Within r2SCAN meta-GGA, a Pb dopant on an Al site (Pb(Al)) (13-fold site) in tetragonal Mn2FeAl3 (space group P4/mmm, #123) (1 of 12 replaced) is found to have a substitutional energy of 2.8 eV. A Hf dopant on a Bi site (Hf(Bi)) in rhombohedral Ca2BiSbO6 (space group R3, #146) (1 of 4 replaced) was studied in PET-OMat-S (machine-learned potential), where its substitutional energy equals -5.8 eV.